First-principles data

When LaLuPd2Si6 in P4mm, no. 99 is calculated with DFT (r2SCAN), the mass per unit volume is 6.56 g/cm³, the energy relative to competing phases is 87 meV per atom, the cohesive energy E_c is 5.06 eV per atom and the electronic DOS g(E_F) is 0.28 per eV per atom.
When NaCaPd2H4 in P4/mmm, no. 123 is calculated with DFT (r2SCAN), the mass per unit volume is 5.06 g/cm³, the energy relative to competing phases is -6 meV per atom, the cohesive energy E_c is 3.07 eV per atom and the electronic DOS g(E_F) is 0.14 per eV per atom.